{"compound": "reaction Mo(CH2CHCH2)Cp(CO)2(g) + 8 NH3(g) → Mo(s) + 8 HCN(g) + 2 CO(g) + 13 H2(g)", "method": "r²SCAN+rVV10//rev-vdW-DF2", "remark": "this method missed its lab check, putting depositions too far uphill", "ZPE-uncorrected reaction energy (electronic energies only) [eV]": 20.72, "free energy of reaction, ΔGr, at 200 °C and a partial pressure of 1 bar for each gas [eV]": 8.56, "free energy of reaction, ΔGr, at 300 °C and a partial pressure of 1 bar for each gas [eV]": 6.67, "free energy of reaction, ΔGr, at 400 °C and a partial pressure of 1 bar for each gas [eV]": 4.75}
{"compound": "MgAl2O4 spinel", "space_group": "No. 227", "system": "molybdenum-for-aluminum substitution (Mo_Al)", "method": "r²SCAN", "net atomic charge of Mo from Bader analysis, defect charge state +3 [e]": 2.93, "net atomic charge of Mo from Bader analysis, defect charge state +2 [e]": 2.65, "net atomic charge of Mo from Bader analysis, defect charge state +1 [e]": 2.28, "net atomic charge of Mo from Bader analysis, defect charge state 0 [e]": 1.84, "net atomic charge of Mo from Bader analysis, defect charge state -1 [e]": 1.29}
{"compound": "amorphous SiO2 with 4.1 OH per nm²", "system": "reaction O-H* + Hf(MeCp)2Me2 → O-Hf(MeCp)2Me* + CH4 (Hf(MeCp)2Me2 = dimethylbis(methylcyclopentadienyl)hafnium) at a full inhibitor layer of acetic acid (bound by AcOH + OH* → C2H3O2* + H2O; 3.4 per nm²), less one molecule per cell,, 1.45 nm² cell", "method": "ωB97M-V//r²SCAN+rVV10", "remark": "not checked against measurements; one patch of a glass that a learned potential made; the separated products may be too high; the slab has a lower form", "energy of the separated products relative to the separated reactants [eV]": -2.20}
{"compound": "homogeneous gas-phase silylation step ScCl3 + SiHCl3 → Sc(SiCl3)Cl2 + HCl", "method": "ωB97M-V//ωB97X-D3(BJ)", "remark": "not checked against measurements", "enthalpy of reaction at 298 K [kJ mol⁻¹]": 146.5, "ΔG_rxn (100 °C, 1 bar) [kJ mol⁻¹]": 149.7, "ΔG_rxn (200 °C, 1 bar) [kJ mol⁻¹]": 151.3, "ΔG_rxn (300 °C, 1 bar) [kJ mol⁻¹]": 152.8, "ΔG_rxn (400 °C, 1 bar) [kJ mol⁻¹]": 154.4}
{"compound": "clean (111) surface of copper", "system": "reaction Hf(NEtMe)4 → Hf(NEtMe)3* + NEtMe* (Hf(NEtMe)4 = tetrakis(ethylmethylamido)hafnium) at a full inhibitor layer of ethanol (bound by EtOH → C2H5O* + ½ H2; 4.7 per nm²), 1.48 nm² supercell, gas pressure 10 Pa", "method": "transition-state theory on optB88-vdW//r²SCAN+rVV10", "remark": "not checked against measurements; a product has no bond to the surface, and might desorb; from a constrained structure, not a true saddle; includes a rearrangement of the surface; the inhibitors move aside, over an unknown barrier; with estimated vibrations", "log10 of the site-normalized net reaction rate in s⁻¹ at 150 °C, with competing channels neglected": -6.2, "log10 of the site-normalized net reaction rate in s⁻¹ at 250 °C, with competing channels neglected": -6.3, "log10 of the site-normalized net reaction rate in s⁻¹ at 350 °C, with competing channels neglected": -7.6}
{"compound": "zinc-blende GaAs", "space_group": "F-43m", "system": "Ga on As's site, charge +1, spin 3/2, about Td symmetry, nucleus: Ga with 4 As at 2.45 to 2.47 Å, 6.21 Å from the atom with the most spin, mean of 12 alike", "method": "r²SCAN on HSE06 geometries", "remark": "the ground state is unsure; the isotropic part lacks core polarization; in a test radical the isotropic part was over 25% off the all-electron value", "Fermi contact term for ⁶⁹Ga [MHz]": 9.53, "Ga-69 dipolar hyperfine constant A_dip (A∥ = A_iso + 2A_dip) [MHz]": 2.26}
{"compound": "pristine surface of amorphous InGaZnO4", "system": "surface Ga atom (bonded to 4 O, and to I of the adsorbate; 1.8 Å below the adsorbate-free surface's top heavy atom) beside intact adsorbed SiH2I2, at a coverage of 0.86/nm²", "method": "r²SCAN ΔSCF on r²SCAN+rVV10 geometries", "remark": "its lab check passed, but had no case like this; one small patch, and a learned potential made the glass; its calibration, in a metal, may not carry over; at best metastable, as a reacted form is lower", "Ga 2p3/2 BE (vs. E_vac of the adsorbate-free surface, one-point calibration to experiment) [eV]": 1122.86}
{"compound": "process Si(CH3)3(NHSiH3) + H2O → Si(OH)(CH3)3 + SiH3(NH2) in the aqueous phase", "system": "undissociated species, c = 1 mol/L, pure H2O as implicit solvent only", "method": "ωB97M-V/SMD//B3LYP-D4", "remark": "checked against only a few measurements", "reaction Gibbs energy ΔrG at 25 °C [kJ mol⁻¹]": -39.5, "Eel(products) − Eel(reactants) [kJ mol⁻¹]": -25.6}
{"compound": "the reactant complex of the gas-phase protolysis MoOCl4 + (CH3)2NNH2 → MoO(CH3N(CH3)NH)Cl3 + HCl", "system": "singlet", "method": "PBE0-D3(BJ)//ωB97X-D3(BJ)", "remark": "not checked against measurements", "ΔH_298 with respect to the isolated reactants [kJ mol⁻¹]": -77.6}
{"compound": "zinc blende Al0.83Sc0.17N with Y on 4.17% of the cation sites", "system": "stress-free, one quasi-random Al38Sc8Y2N48 cell", "method": "r²SCAN", "remark": "not checked against measurements", "energy relative to the wurtzite phase [meV per formula unit]": 83.1}
{"compound": "α-Ga2O3", "system": "tin-for-gallium substitution (Sn_Ga), atoms exchanged with reservoirs of the pure elements", "method": "HSE", "remark": "not checked against measurements", "ΔHf (EF = E_VBM + Eg/2) [eV]": 0.54, "thermodynamically stable charge state at EF = E_VBM + Eg/2 [e]": 1, "defect formation energy of the +1 charge state for EF at the valence band edge [eV]": -1.78}
{"compound": "a-In–Ga–Zn–O with cation ratio In:Ga:Zn = 2:1:2", "system": "Zn atom (bonded to 4 O; 3.91 Å from the defect) at an O vacancy (charge 0; the missing O was bonded to 1 In and 3 Zn; nearest metals Zn at 1.5 Å, Zn at 1.6 Å, In at 2.0 Å, Zn at 3.1 Å and Ga at 3.6 Å)", "method": "HSE06 on r²SCAN geometries", "remark": "such values missed their lab check; a learned potential made the glass", "⁶⁷Zn NQCC (C_Q) [MHz]": 19.5}